{"compound": "alpha-lithium aluminum hexahydride(11-20) surface", "method": "r2SCAN", "remark": "may be polar", "surface formation energy [J m-2]": 0.96}